{"compound": "methyl-capped low-cristobalite SiO₂(101) with 2.4 trimethylsiloxyl groups and 2.4 OH per nm²", "system": "etch step (*O)Si(CH3)3 + FNO(g) → (*O)SiF(CH3)2 + CH3(NO)(g) (FNO replacing CH3), 1.63 nm² cell", "method": "r2SCAN+rVV10", "Si-F separation at the saddle point (bond formed in the reaction) [Å]": 1.80, "C-N separation at the saddle point (bond formed in the reaction) [Å]": 2.26, "r(F-N) at the TS, bond broken [Å]": 2.07, "r(Si-C) at the TS, bond broken [Å]": 2.14, "ω_imag at the TS, lower bound on its absolute value [cm⁻¹]": 122}